DFT results

formula & space group & system & theory & result \\
\hline
Mg-Pt-Zn compound Mg2PtZn & P4/mmm & - & r2SCAN+SOC & DOS near EF (about ±0.2 eV) 0.290 states/eV per atom \\
TiSTe & P-3m1 & (0001) in-plane biaxial strain of -4.5% & TM & DOS near EF (about ±0.2 eV) 0.502 states/eV per atom \\
Mo-Cu compound Mo3Cu & P2/m & - & optB88-vdW & DOS near EF (about ±0.2 eV) 0.790 states/eV per atom; mean Fermi velocity ⟨vF⟩ 4.181 10⁵ m/s \\
V-Co-Ga compound VCoGa2 & P4/mmm & - & r2SCAN+rVV10 & DOS near EF (about ±0.2 eV) 0.518 states/eV per atom; mean Fermi velocity ⟨vF⟩ 3.442 10⁵ m/s \\
Ta-Ru-Al compound Ta2Ru3Al & P4/mmm & - & optB88-vdW & DOS near EF (about ±0.2 eV) 0.813 states/eV per atom \\
HfZr3CN3 & Pm-3m & - & LDA & DOS near EF (about ±0.2 eV) 0.276 states/eV per atom \\
Ta2MoN3 (tantalum molybdenum nitride) & R32 & uniaxial strain ε = +2% along [0001] & HSE06 & DOS near EF (about ±0.2 eV) 0.336 states/eV per atom; strain energy per atom 9.365 meV atom⁻¹; σ (uniaxial, tension positive) 14.12 GPa \\
Ta-Nb-Co-Cu compound TaNbCo3Cu & R3m & (0001) in-plane biaxial strain of +1.5% & LDA (VWN) & DOS near EF (about ±0.2 eV) 1.194 states/eV per atom \\
Rh3Pt & I4/mmm & - & PBEsol & DOS near EF (about ±0.2 eV) 1.449 states/eV per atom; mean Fermi velocity ⟨vF⟩ 4.290 10⁵ m/s; direction-averaged Drude plasma frequency 8.961 eV; Drude ħω_p (ab-plane component) 9.137 eV; Drude plasma frequency for light polarized along c 8.598 eV; ρ0λ averaged over transport directions 3.527 10⁻¹⁶ Ω m² \\
TiNb2RuN2 & Imm2 & - & LDA & DOS near EF (about ±0.2 eV) 0.489 states/eV per atom \\
Hf-Ga compound Hf2Ga & I4/mmm & fixed Ti2Ga cell & r²SCAN & DOS near EF (about ±0.2 eV) 0.551 states/eV per atom; mean Fermi velocity ⟨vF⟩ 4.744 10⁵ m/s; direction-averaged Drude plasma frequency 4.919 eV; Drude ħω_p (ab-plane component) 5.653 eV; Drude plasma frequency for light polarized along c 2.946 eV; ρ0λ averaged over transport directions 12.20 10⁻¹⁶ Ω m² \\
Ca-Pd-Sn compound Ca2Pd2Sn & Immm & - & HSE06 & DOS near EF (about ±0.2 eV) 0.376 states/eV per atom \\
Li2AuGe & F-43m & - & optB88-vdW & DOS near EF (about ±0.2 eV) 0.272 states/eV per atom; mean Fermi velocity ⟨vF⟩ 9.297 10⁵ m/s \\
Mo4InGeC2 & P-6m2 & - & HSE06 & DOS near EF (about ±0.2 eV) 0.411 states/eV per atom \\
Cu-Ga-Sn compound CuGaSn & F-43m & - & LDA & DOS near EF (about ±0.2 eV) 0.345 states/eV per atom; mean Fermi velocity ⟨vF⟩ 11.54 10⁵ m/s \\
Ta3Ir2NiZnAl2 & Amm2 & - & r2SCAN+SOC & DOS near EF (about ±0.2 eV) 0.292 states/eV per atom \\
LaRuAsO & P4/nmm & - & r²SCAN & DOS near EF (about ±0.2 eV) 0.253 states/eV per atom \\
Pd-Au compound Pd3Au & I4/mmm & (100) in-plane biaxial strain of -2.25% & optB88-vdW & DOS near EF (about ±0.2 eV) 1.571 states/eV per atom; mean Fermi velocity ⟨vF⟩ 2.318 10⁵ m/s; strain energy per atom 5.276 meV atom⁻¹; mean in-plane stress (negative in compression) -2.630 GPa \\
ScRhCuAu & Pmmm & - & HSE06 & DOS near EF (about ±0.2 eV) 0.115 states/eV per atom \\
AlB2 & P6/mmm & +1% uniaxial strain along [0001], other dimensions held & r²SCAN & DOS near EF (about ±0.2 eV) 0.118 states/eV per atom; strain energy per atom 1.196 meV atom⁻¹; σ (uniaxial, tension positive) 3.858 GPa \\
Mg-Hg-Rh-Ni compound MgHg3RhNi & C2/m & at 8 gigapascals & HSE06 & DOS near EF (about ±0.2 eV) 0.328 states/eV per atom \\
In2Al2N3As & Pmm2 & - & PBEsol & DOS near EF (about ±0.2 eV) 0.116 states/eV per atom \\
Nb-Pt compound NbPt3 & Pm-3m & (001) in-plane biaxial strain of +0.5% & BEEF-vdW & DOS near EF (about ±0.2 eV) 1.459 states/eV per atom; mean Fermi velocity ⟨vF⟩ 2.225 10⁵ m/s; strain energy per atom 0.684 meV atom⁻¹; mean in-plane stress (negative in compression) 1.359 GPa \\
Ba-Al-Ga compound BaAl2Ga2 & I4/mmm & - & PBEsol & DOS near EF (about ±0.2 eV) 0.257 states/eV per atom; direction-averaged Drude plasma frequency 3.853 eV; Drude ħω_p (ab-plane component) 4.303 eV; Drude plasma frequency for light polarized along c 2.739 eV; ρ0λ averaged over transport directions 23.56 10⁻¹⁶ Ω m²; basal-plane resistivity scaling figure of merit (ρ0λ) 19.59 10⁻¹⁶ Ω m² \\
Ti3Se (titanium selenide) & R-3c & - & vdW-DF2 & DOS near EF (about ±0.2 eV) 1.643 states/eV per atom \\
Lu-Zn-Ga compound LuZnGa5 & P4/mmm & - & HISS & DOS near EF (about ±0.2 eV) 0.254 states/eV per atom \\
Ba-Zr-Cu compound BaZrCu & P4/nmm & - & BLYP & DOS near EF (about ±0.2 eV) 1.351 states/eV per atom \\
tungsten & Pm-3n & (001) in-plane biaxial strain of +1.5% & r²SCAN & DOS near EF (about ±0.2 eV) 0.296 states/eV per atom; strain energy per atom 15.61 meV atom⁻¹; mean in-plane stress (negative in compression) 9.952 GPa \\
CaFeCoP2 (calcium iron cobalt phosphide) & I-4m2 & fixed BaFeCoP2 cell & rMS-RPBEl & DOS near EF (about ±0.2 eV) 0.418 states/eV per atom \\
Zn-Ag compound ZnAg & P4/nmm & - & PBEsol & DOS near EF (about ±0.2 eV) 0.251 states/eV per atom; direction-averaged Drude plasma frequency 8.998 eV; Drude ħω_p (ab-plane component) 9.042 eV; Drude plasma frequency for light polarized along c 8.909 eV; ρ0λ averaged over transport directions 8.441 10⁻¹⁶ Ω m²; basal-plane resistivity scaling figure of merit (ρ0λ) 8.301 10⁻¹⁶ Ω m² \\
W-Nb-Ir compound W2NbIr & Ama2 & - & AM05 & DOS near EF (about ±0.2 eV) 1.010 states/eV per atom \\
Ta2CdCl6 (tantalum cadmium chloride) & C2/m & fixed V2CdCl6 cell & r2SCAN+D3(BJ) & DOS near EF (about ±0.2 eV) 0.267 states/eV per atom \\